First-principles data

otherwise H-terminated Si(110), band of the Si-C stretch of CH3 bonded to Si (mixed with the wag of SiH2 bonded to C and Si; one mode per cell) at the reacting site before the step SiH2CH3* → SiH* + CH4(g) (at two bonded surface atoms (Si-SiH2CH3 and Si-H)), in-plane cell area of 1.3 nm²
functional: DFT-PBEsol
average length of the stretching bonds: 1.879 angstrom

amorphous SiO2 with 4.1×10¹⁴ OH/cm², reaction Ru(PhEt)(Et-chd) → Ru(PhEt)* + Et-chd (Ru(PhEt)(Et-chd) = (1-ethyl-1,4-cyclohexadiene)(ethylbenzene)ruthenium) at a full inhibitor layer of butylphosphonic acid (bound by BuPO3H2 + OH* → PC4H10O3* + H2O; 3.4 per nm²), A = 1.45 nm² per cell
functional: r²SCAN+rVV10
remark: not checked against measurements; from a constrained structure, not a true saddle; one patch of a glass that a learned potential made; the constraint may raise the top; the slab has a lower form; the true top may be higher
apparent barrier (transition state vs. separated reactants): 3.47 eV
barrier height measured from the adsorbed state: 4.41 eV
transition-state energy difference between the inhibited and uninhibited surfaces (inhibited − uninhibited, each at its best site): 3.16 eV

hafnon (hafnium orthosilicate), Ge_Hf, charge -1, spin 1/2, about C2v symmetry, nucleus: Si with 4 O at 1.62 to 1.63 Å, 3.7 Å from the atom with the most spin, mean of 2 alike
functional: PBEsol on HSE06 geometries
remark: this charge is never the stable one; the isotropic part lacks core polarization
isotropic HFCC of ²⁹Si: -14.6 MHz
silicon-29 dipolar hyperfine coupling constant (A∥ − A_iso)/2: -1.55 MHz

hexagonal LuNi4B in P6/mmm
functional: DFT-PBEsol
remark: not checked against measurements
ρ₀λ product along a (constant mean free path approximation): 21.9 ×10⁻¹⁶ Ω m²
(ρ₀λ)_c, constant mean free path: 8.86 ×10⁻¹⁶ Ω m²
product of bulk resistivity and electron mean free path, averaged over current directions, with constant mean free path: 14.7 ×10⁻¹⁶ Ω m²

cubic Rh (metallic rhodium) in Fm-3m
functional: PBEsol on rescaled r²SCAN geometries
remark: not checked against measurements
bulk Sharvin conductance per unit area in the [1-21] direction at 300 K: 2.32 ×10¹⁵ S/m²

amorphous TiO2 with 4.1 OH per nm², HfCl4 adsorbed on a full inhibitor layer of pyridine (bound by pyridine + H* → C5H6N*; 1.4 per nm²), less one molecule per cell,, 1.46 nm² cell, gas at 10 Pa
functional: transition-state theory on ωB97M-V//r²SCAN+rVV10
remark: not checked against measurements; one patch of a glass that a learned potential made; with estimated vibrations
log10 θ_mol,eq (fractional, non-reactive) at 250 °C: 0.0

3C-silicon carbide, Ni_C, charge q = 0, n_def = 1×10²⁰ cm⁻³
functional: r²SCAN + T-matrix and Boltzmann transport
remark: this method missed its lab check; may not be converged in the phonon mesh
phonon thermal conductivity at 300 K with the defect's mass mismatch but unchanged force constants: 268 W/(m K)
lattice thermal conductivity κL at 300 K including only the force-constant perturbation of the defect: 152 W/(m K)

fluorinated β-Ga2O3(010), with 11.6 F per nm², ligand transfer F* + HI → I* + HF, which hands I to a top Ga atom (originally bonded to 3 F and 2 O), 1.37 nm² cell
functional: HSE06-D3(BJ)//r²SCAN+rVV10
remark: r2SCAN+rVV10 missed its lab check on barriers; a higher saddle may lie on the way; the ligand ends on another atom; the saddle covers only a later part of the step; the saddle may be that of another motion; the surface is metastable, as it has a lower form
maximum energy climb along the path through desorption, from any state to a later one: 0.59 eV

amorphous indium gallium zinc oxide with an atomic ratio of In:Ga:Zn = 2:2:1, O atom (bonded to 1 In, 1 Ga and 1 Zn; 3.43 Å from the defect) at interstitial H (charge -1; as a hydroxyl; nearest metals Zn at 2.6 Å, In at 2.7 Å, In at 2.8 Å, In at 3.0 Å and Ga at 3.2 Å)
functional: HSE06 on r²SCAN geometries
remark: such values missed their lab check; a learned potential made the glass; metals trap two of the electrons, and in HSE06 such forms are almost never as stable as charge +1; includes a lasting rearrangement of the glass
nuclear quadrupole coupling constant C_Q of ¹⁷O: 5.04 MHz

amorphous In-Ga mixed oxide with a molar In-to-Ga ratio of 1:5, O atom (bonded to 3 Ga; 3.15 Å from the defect) at interstitial H (charge +1; as a hydroxyl; nearest metals Ga at 2.3 Å, Ga at 2.6 Å, Ga at 2.6 Å, Ga at 2.7 Å and Ga at 2.9 Å)
functional: DFT-r2SCAN
remark: not checked against measurements; a learned potential made the glass; without the cell's charged background, about 0.2 eV higher per unit of positive charge; with the core hole its sign may differ
initial-state O 1s core-level shift (CLS) from the mean O binding energy in the defect-free film: 0.44 eV
O 1s binding energy shift without final-state effects, relative to the same atom in the absence of the defect: 0.56 eV

gas-phase dissociative ionization e⁻ + AlPhCl2 → AlPhCl⁺ + Cl + 2 e⁻
functional: B2GP-PLYP-D3(BJ)//ωB97X-D3(BJ)
remark: not checked against measurements
thermochemical reaction threshold ΔE(0 K): 11.83 eV

Al vacancy on Al-terminated fluorite AuAl2(111), lowest-energy termination, no surface reconstruction
functional: RPBE + transition-state theory with r²SCAN vibrations
remark: the same calculation in r2SCAN missed its lab check on pure metals' adatoms; this ideal face wouldn't be stable in equilibrium
log10 of the defect diffusivity in cm²/s at 300 °C: -7.4

β-PtI2 in P21/c
functional: RPBE//rev-vdW-DF2
remark: not checked against measurements
free energy of formation at 200 °C from solid platinum and I2 gas at 1 bar, with harmonic phonons: 0.124 eV/atom
free energy of formation at 300 °C from solid platinum and I2 gas at 1 bar, with harmonic phonons: 0.177 eV/atom
free energy of formation at 400 °C from solid platinum and I2 gas at 1 bar, with harmonic phonons: 0.229 eV/atom

the aqueous cleavage of the Ge-Si bond of GeH(SiH3)F-SiH3 (a cluster model of SiGe) by HF2⁻, 3 further explicit waters, etchant at 1 mol/L, associative path
functional: ωB97M-V/SMD//B3LYP-D4
remark: this method missed its lab check
ΔGRC relative to isolated reactants (T = 25 °C): 20.9 kJ/mol
Gibbs free energy change at 25 °C from the separated reactants to transition state 1 (Ge-F bond-forming step): 36.9 kJ/mol
free energy of intermediate 1 (adduct) at 25 °C with respect to the separated reactants: 14.6 kJ/mol
G(INT2) − G(separated reactants) at 25 °C (bond broken, new group on the center): 135.6 kJ/mol
relative Gibbs energy of transition state 3 (Ge-F formation and 2 H transfers, separated reactants = 0, 25 °C): 140.9 kJ/mol
relative Gibbs energy of the post-reaction complex (25 °C, separated reactants as zero): -21.2 kJ/mol

(Ca, Si) co-doped layered hexagonal AlN with 8.33% Ca and 8.33% Si on the cation sites, layers held flat, on a wurtzite-phase (0001) template at +3% epitaxial strain, single quasirandom Al40Ca4Si4N48 supercell
functional: r²SCAN+rVV10
N effective coordination number: 3.9
mean bond length at N sites: 1.895 angstrom

MoOCl adsorbed on Mo/N-terminated β-Mo2N(001)
functional: rev-vdW-DF2
d_min(Mo_ads-Mo_surf): 2.63 angstrom
minimum adsorbate–surface Cl–Mo distance: 2.54 angstrom
minimum adsorbate–surface O–Mo distance: 2.03 angstrom
Mo-Cl bond length of the adsorbed species: 2.39 angstrom
Mo-O bond length of the adsorbed species: 1.81 angstrom

pseudomorphic Al film on the bare TiN(100) surface
functional: DFT-PBEsol
remark: the same calculation in r2SCAN+rVV10 missed its lab check on wetting
ΔE per atom for adding monolayer 1 from unstrained bulk metal (< 0 for wetting): 0.17 eV
film growth energy per atom for monolayer 2, referenced to the relaxed bulk metal: 0.09 eV
film growth energy per atom for monolayer 3, referenced to the relaxed bulk metal: 0.17 eV
change in surface energy on adding the first monolayer, relative to the bulk metal: 0.31 J m⁻²
−E_ads per atom for the first monolayer, relative to free atoms (positive = bound): 3.64 eV

bare TiSi2 (001) substrate (C54 phase), surface Ti atom (bonded to 6 Si, and to O of the adsorbate; level with the adsorbate-free surface's top heavy atom) beside reacted N2O (split into N2 (on Ti) and O (on Si and Ti)), areal coverage of 0.64 per square nanometer
functional: RPBE ΔSCF on r²SCAN+rVV10 geometries
remark: its lab check passed, but had no case like this; the thin slab distorts; the surface is metastable, as it has a lower form; its calibration, in a metal, may not carry over; other products may be lower
EB(Ti 2p3/2) (EF = 0, calibrated to one experimental line): 454.13 eV

HfO2 in the monoclinic P21/c structure, cation sublattice 12.5% occupied by Mo and 6.25% vacant to compensate the dopant charge, zero external stress, random alloy modelled by one Hf26Mo4O64 SQS
functional: HSE06 on r²SCAN+rVV10 geometries
remark: not checked against measurements
calculated Eg (counting any defect levels): 2.9 eV

Hf2Si2O5N2 in the amorphous state, reaction Si-O + H2O → Si-OH + H-O of one molecule with one Si-O bond, at one 1.64 Å bond picked for a low transition state, with the attacked Si bonded to 3 O and 1 N, and the leaving O to 1 Si and 2 Hf at angles of 90° and 138° to the bond, with the molecule beside it, before it reacts
functional: r²SCAN+rVV10
remark: a learned potential made the glass; other bonds change too
net charge on the attacked Si by Bader partitioning: 3.18 e
Bader charge on the leaving O atom: -1.53 e
partial charge (Bader) on the molecule's O: -1.38 e
atoms-in-molecules (AIM) net charge of the transferred hydrogen: 0.65 e

Ti3Rh5 in Pbam, r2SCAN structure, axes c < a < b
functional: LAK
ballistic conductance per unit area across the (111) plane: 0.387 ×10¹⁵ S/m²

bare (0001) face of ruthenium, reaction [C3H7O]* + Hf(NMe2)4 → NMe2* + [C3H7O]Hf(NMe2)3 (Hf(NMe2)4 = tetrakis(dimethylamido)hafnium) at a full inhibitor layer of isopropanol (bound by iPrOH → C3H7O* + ½ H2; 3.8 per nm²), A = 1.57 nm² per cell
functional: rev-vdW-DF2//r²SCAN+rVV10
remark: not checked against measurements; the separated products may be too high
ΔE, separated reactants → separated products: -0.35 eV

InGaZnO4 quenched into the amorphous state at 270 K ps⁻¹, O atom (bonded to 3 Ga; 3.01 Å from the defect) at an O vacancy (charge 0; the missing O was bonded to 1 In, 2 Ga and 1 Zn; nearest metals In at 1.2 Å, Ga at 1.7 Å, Ga at 2.3 Å, Zn at 2.6 Å and In at 3.6 Å)
functional: LAK on r²SCAN geometries
remark: such values missed their lab check; a learned potential made the glass
nuclear quadrupole coupling constant C_Q of ¹⁷O: 5.23 MHz

a parallel bilayer of MoS2 in AbA BcB stacking, at -1% biaxial strain, sites lettered from the bottom, anions in capitals
functional: rev-vdW-DF2
remark: not checked against measurements
Δφ (electrostatic potential in vacuum, above minus below): -59.3 mV
interlayer shear mode of rigid layers: 22.3 cm-1
interlayer breathing frequency ωLB in the rigid-layer model: 36.7 cm-1
VB1–VB2 splitting at K: 64 meV
⟨φ⟩_top − ⟨φ⟩_bottom (layer averages of the electrostatic potential at the atoms): -57.0 mV

monoclinic HfO2 in P21/c, Sc on Hf's site, charge -1, no free-carrier scattering, averaged over directions
functional: HSE06 (partly with r²SCAN force constants) + T-matrix and Boltzmann transport
remark: the same calculation in r2SCAN missed its lab check on dopants that give free carriers; the defect's scattering is probably a little low; the host's anharmonic force constants fit less well than usual
300 K lattice thermal conductivity at a defect density of 1E17 cm-3: 13.1 W/(m K)
300 K lattice thermal conductivity at a defect density of 1E18 cm-3: 13.0 W/(m K)
κL at 300 K with 1 × 10¹⁹ defects/cm³: 13.0 W/(m K)
κL at 300 K with 1 × 10²⁰ defects/cm³: 12.2 W/(m K)
κL at 300 K with 1 × 10²¹ defects/cm³: 8.98 W/(m K)

monoclinic zirconium oxide in P21/c, (C_O + H_i) complex, charge +1, at a 3-fold site of O, C1 symmetry, local vibrational mode: the highest of 3, mainly a stretch of C-H
functional: RPBE at r²SCAN's lattice
harmonic frequency ω: 3059 cm-1

amorphous In-Ga-Zn oxide (In:Ga:Zn = 1:1:2), In atom (bonded to 5 O and 1 H; to 5 O without the defect; 2.05 Å from the defect) at interstitial H (charge -1; as H on metal; nearest metals Zn at 1.7 Å, In at 2.1 Å, Zn at 2.3 Å, Ga at 2.6 Å and In at 3.2 Å)
functional: DFT-r2SCAN
remark: not checked against measurements; a learned potential made the glass; usually not the lowest form at this charge; without the cell's charged background, about 0.2 eV higher per unit of positive charge; with the core hole its sign may differ
initial-state In 1s core-level shift (CLS) from the mean In binding energy in the defect-free film: -0.14 eV
In 1s binding energy shift without final-state effects, relative to the same atom in the absence of the defect: -0.28 eV

CH3C(CH3)N(ads) on Co(0001)
functional: r²SCAN+rVV10//rev-vdW-DF2
remark: the same calculation in rev-vdW-DF2 missed its lab check
formation energy taking CH4(g), NH3(g) and H2(g) as reference states: 2.02 eV

the gas-phase dissociative ionization e⁻ + InMe(OH) → In(OH) + CH3⁺ + 2 e⁻
functional: PBE0-D3(BJ)//ωB97X-D3(BJ)
remark: not checked against measurements
thermochemical reaction threshold ΔE(0 K): 10.68 eV

the gas-phase dissociative ionization e⁻ + InCl2Br → InCl2⁺ + Br + 2 e⁻
functional: PBE0-D3(BJ)//ωB97X-D3(BJ)
remark: not checked against measurements
thermochemical reaction threshold ΔE(0 K): 11.28 eV

gas-phase reaction PH2(SH) → PH + H2S
functional: PBE0-D3(BJ)
remark: not checked against measurements; the products need a change of spin
one-step enthalpic barrier at 298 K: 237.2 kJ/mol
single-step entropy of the transition state relative to the reactants at 298 K and 1 bar: 6 J/(mol K)

EI fragmentation SCl + e⁻ → Cl⁺ + S + 2e⁻ in the gas phase
functional: CCSD(T)//ωB97X-D3(BJ)
remark: not checked against measurements
thermochemical reaction threshold ΔE(0 K): 15.70 eV